According to r²SCAN, ZrC in Fm-3m (under [110] uniaxial tensile stress) (remark: past the first instability in r2SCAN) has a length of the most stretched Zr–C bond at 30% tensile strain of 2.702 Å, a length of the most stretched Zr–C bond at 32.5% tensile strain of 2.732 Å, a length of the most stretched Zr–C bond at 35% tensile strain of 2.762 Å and a length of the most stretched Zr–C bond at 37.5% tensile strain of 2.787 Å.